Calculated properties

Compound	Symmetry	System	Method	Remark	Result
Ca6S4Se	C2/m	-	r2SCAN meta-GGA	-	heat of formation -2.18 eV/atom
AlCNW	P3m1	-	HSE06 hybrid DFT	-	theoretical E_gap 0.00 eV
Co4Si	I4/m	-	DFT (PBEsol)	-	V/N 10.3 Å^3/atom
ordered Al0.25Ga0.75N	Amm2	-	HSE06 hybrid DFT	-	mean interatomic distance between aluminum and its 4 nearest neighbouring atoms 1.897 Å
Ge2Hf6Ni	P-62m	-	DFT-LDA	-	V/N 18.0 Å^3/atom
HgIO2Sb	P21/m	-	rVV10	-	V/N 23.6 Å^3/atom
ordered RhCd0.5Hg1.5	Cmmm	-3% strain applied along the [010] axis	r2SCAN meta-GGA	without LO-TO splitting	highest phonon wavenumber at q = 0 (without LO–TO splitting) 161 cm^-1
GeSi2	Imma	-2% biaxial strain in the (001) plane	HLE17	-	theoretical smallest valence-to-conduction band gap at the same k-point 1.753 eV
V6AlGe	Pm-3	-	r2SCAN meta-GGA	-	heat of formation -0.28 eV/atom
PbB2SnO6	R-3	-	DFT-LDA	-	hole effective mass mh* harmonically averaged over directions 1.894 m_0
BaGaSi2Zn	I-4m2	-	r2SCAN+SOC	-	heat of formation -0.32 eV/atom
BaO8Sr2V2	R3m	-	HSE06 hybrid DFT	-	heat of formation -2.95 eV/atom
BeCdGeOS3	P1	-	DFT (PBEsol)	-	static k value 10.0
L11 PdAg	R-3m	-	HSE06 hybrid DFT	-	average DOS within approximately ±0.4 eV of the Fermi level 0.341 states/eV per atom
CaHfN2	I41/amd	-	HSE06 hybrid DFT	-	theoretical E_gap 1.04 eV
Mg5P4Sr	P-3m1	-	r2SCAN+rVV10	-	hole effective mass mh* harmonically averaged over directions 0.358 m_0
Mo2Ru4Si5Ti	I4/mmm	-	rVV10	doubtful: it includes the strain energy of another functional's geometry	heat of formation -0.41 eV/atom
TaRuAl	Imma	-	optPBE-vdW	-	average DOS within approximately ±0.2 eV of the Fermi level 1.107 states/eV per atom
Cu2SSe3SiZn	Cm	-0.8% biaxial strain parallel to (001)	HSE06 hybrid DFT	-	unit-cell edge length a 7.638 Å; cell length b 7.705 Å; c lattice constant 6.735 Å; mass density 4.956 g/cm³; nearest-neighbor distance averaged over all atoms 2.269 Å; shortest Se nearest-neighbour distance 2.288 Å
XA-type CoFe2Si	-	-	PET-OMat-S (machine-learned potential)	-	V/N 11.0 Å^3/atom
Mn2CrSn	F-43m	-	DFT (PBEsol)	doubtful	average DOS within approximately ±0.2 eV of the Fermi level 0.715 states/eV per atom; mean Fermi speed 2.049 10⁵ m/s; shear modulus (VRH average) 50.26 GPa; modulus of elasticity (Hill average) 136.4 GPa; C11 181.2 GPa; C12 148.5 GPa
ordered ZnSn0.5Si0.5N2	I-4	-	AFQMC	-	cohesive energy (E_coh) 4.311 eV/atom
double perovskite Ba2InO6Ta	-	-	PET-OMat-S (machine-learned potential)	-	min. optical phonon freq. at Γ (imag. as negative) 60.38 cm^-1
BeMg3O4	I-42m	-	DFT-LDA	-	heat of formation -2.86 eV/atom
AlGeO8Sc3	Cm	-	DFT (PBEsol)	-	min. optical phonon freq. at Γ (imag. as negative) 101.8 cm^-1; relative permittivity εr (electronic contribution, averaged over directions) 4.227; static refractive index n(0) averaged over directions 2.056
CaGa2In	Cmcm	-	DFT (PBEsol)	-	V/N 21.8 Å^3/atom
InGa3Sb2As2	Pm	-	HSE06 hybrid DFT	-	theoretical E_gap 0.24 eV
Cu6InRh3Sn2	C2/m	+4.5% [010]/[100] shear strain	r2SCAN meta-GGA	-	average DOS within approximately ±0.4 eV of the Fermi level 0.360 states/eV per atom; E(ε) − E(0) 6.137 meV atom⁻¹; shearing stress 3.095 GPa
Co4Al3Sn	P4/mmm	-	HSE06 hybrid DFT	-	average DOS within approximately ±0.2 eV of the Fermi level 0.206 states/eV per atom; shear modulus (VRH average) 85.85 GPa; modulus of elasticity (Hill average) 224.3 GPa; C11 381.3 GPa; C12 89.43 GPa; C13 116.8 GPa
Ir2Ti	Cmmm	-	RPA@r2SCAN	-	heat of formation -0.79 eV/atom
ordered Mg0.25Hg0.25Zn0.5Te0.75Se0.25	Cm	-	SevenNet-0 (machine-learned potential)	-	transverse sound velocity vt of the polycrystalline aggregate 1.553 km s⁻¹; Debye temperature from elastic constants 165.9 K
CdNaRbS4Sn	I-4	-	r2SCAN meta-GGA	without LO-TO splitting	highest phonon wavenumber at q = 0 (without LO–TO splitting) 354 cm^-1